Simulation summary

We ran r²SCAN on a gallium dopant on a lead site in tetragonal perovskite TiPbO₃ (Ga doping level: 25%) and found that its cell length a is 3.818 Å, its c is 4.548 Å and its volumetric strain based on volume per atom is 1.589 %.

We ran HSE12s on the (101̄0) surface of Sn₃Cu₂Au [P3̄m1, trigonal] (d_slab = 3.6 Å) and found that its work function is 4.46 eV.